{"compound": "La2NiCl4", "space_group": "P21/m", "method": "r2SCAN+rVV10", "net magnetic moment [μB/atom]": 0.00}
{"compound": "Ag2AlBSe4", "space_group": "#82", "method": "r2SCANh", "net magnetic moment [μB/atom]": 0.00}
{"compound": "HgCd2SeS2", "space_group": "#36", "method": "HSE06+D3", "net magnetic moment [μB/atom]": 0.00}
{"compound": "Nb2CSe2", "space_group": "#164", "method": "r2SCAN+rVV10", "net magnetic moment [μB/atom]": 0.00}
{"compound": "MoB4", "space_group": "P-3m1", "method": "r2SCAN+rVV10", "net magnetic moment [μB/atom]": 0.00}
{"compound": "In7As5Te3", "space_group": "Cc", "method": "r2SCAN+rVV10", "net magnetic moment [μB/atom]": 0.00}
{"compound": "MnP-type NiSi", "space_group": "#62", "method": "r2SCAN", "net magnetic moment [μB/atom]": 0.00}
{"compound": "K8OSe3", "space_group": "#221", "method": "HSE06", "net magnetic moment [μB/atom]": 0.00}